DFT results

Task: estimate the revPBE result for rhombohedral Al$_{2}$PAs in No. 160.
Answer: average electron effective mass 0.33 mₑ

Q: What does HSE06@PBE give for a tetragonal HgTeWO$_{6}$(100) slab in No. 113 (d$_{slab}$ = 5.3 Å)?
A: The theoretical direct band gap is 4.428 eV.

Q: What does PET-MAD-S 1.6 (machine-learned potential) give for tetragonal MgZnO$_{2}$ in No. 115?
A: The Γ-point frequency of the computational cell's topmost phonon branch is 554.1 cm-1 and the ΔE$_{mix}$ vs. F$\bar{4}$3m ZnO and F$\bar{4}$3m MgO is -6.073 meV/atom.

Q: What does PET-OMat-S (machine-learned potential) give for the (0001) surface of Mn3Pt in P63/mmc (8.0 Å film)?
A: The surface energy is 2.18 J m⁻².

Task: estimate the PBEsol result for tetragonal Mo$_{6}$IrCu in No. 123 (remark: doubtful: it includes the strain energy of another functional's geometry).
Answer: ΔH$_{f}$ 0.11 eV per atom

Task: estimate the vdW-DF2 result for substitutional Pt on the Co site (Pt$_{\mathrm{Co}}$) (site 1 of 2) in hexagonal TaWCo$_{6}$ in No. 187 (8.33% Pt doping).
Answer: DOS near E$_{F}$ (about ±0.4 eV) 0.760 states/eV per atom, spin polarization around the Fermi energy -12.23 %, total magnetic moment per cell 4.122 μ_B and highest spin moment of any atom 0.470 μ_B

Q: What does LDA give for a rhombohedral HfSiC$_{2}$(11$\bar{2}$0) slab in No. 160 (d$_{slab}$ = 6.6 Å) (remark: doubtful: it includes the strain energy of another functional's geometry)?
A: The surface energy is 1.99 J m⁻².

Q: What does PBEsol give for a polar orthorhombic HfO$_{2}$(100) slab in No. 29 (d$_{slab}$ = 5.2 Å)?
A: The E$_{vac}$ − E$_{CBM}$ is 3.28 eV.
As measured, HfO2 (phase not stated) has an electron affinity of 2.5 eV.

Task: estimate the r²SCAN result for Sb substituting for Mg (site 1 of 3) in Mg3PAs in Pm (1 in 18) (remark: doubtful: it includes the strain energy of another functional's geometry).
Answer: substitution energy E$_{sub}$ 3.69 eV

Q: What does PBE give for a rhombohedral Y$_{2}$PtPdBi$_{2}$(11$\bar{2}$0) slab in No. 160 (d$_{slab}$ = 4.7 Å) (remark: doubtful: it includes the strain energy of another functional's geometry)?
A: The surface energy is 0.99 J m⁻².

Q: What does HSE06 give for the (11-20) surface of Al2NP in P3m1 (6.9 Å film)?
A: The ionization energy is 5.79 eV.

Task: estimate the HSE06 result for a rocksalt RbCl(001) slab in No. 225 (d$_{slab}$ = 9.8 Å).
Answer: ionization energy 6.93 eV